First-principles data

Cs1 Pt50 (space group I4/m), neutral Pt vacancy (V_Pt) by PBEsol -> neutral vacancy formation energy E_f for the highest-electronegativity element -0.74 eV, change in net magnetic moment per vacancy 0.00 μ_B
HfTi4C4N (space group R-3m), neutral N vacancy by r²SCAN -> neutral vacancy formation energy E_f for the highest-electronegativity element 2.55 eV, change in net magnetic moment per vacancy 0.00 μ_B
B2 Mo1 Ta1 (space group Amm2), neutral B vacancy (V_B) by r²SCAN -> neutral vacancy formation energy E_f for the highest-electronegativity element 1.44 eV, change in net magnetic moment per vacancy 0.00 μ_B
Al5 Mo7 N14 (space group Cmcm), neutral N vacancy (V_N) by r²SCAN -> neutral vacancy formation energy E_f for the highest-electronegativity element 2.57 eV, change in net magnetic moment per vacancy 0.00 μ_B
Li2O (space group Fm-3m), neutral O vacancy by r²SCAN -> neutral vacancy formation energy E_f for the highest-electronegativity element 7.27 eV, change in net magnetic moment per vacancy 0.00 μ_B
fluorite-type copper dialuminide, neutral Cu vacancy (V_Cu) by r²SCAN -> neutral vacancy formation energy E_f for the highest-electronegativity element 1.70 eV, change in net magnetic moment per vacancy 0.00 μ_B
Fe1 Ni1 Si2 (space group P2₁), neutral Si vacancy (V_Si) by r²SCAN -> neutral vacancy formation energy E_f for the highest-electronegativity element 1.80 eV, change in net magnetic moment per vacancy 1.61 μ_B
Na2 Rb1 (space group Fd3̄m), neutral Na vacancy (V_Na) by r²SCAN -> neutral vacancy formation energy E_f for the highest-electronegativity element 0.30 eV, change in net magnetic moment per vacancy 0.00 μ_B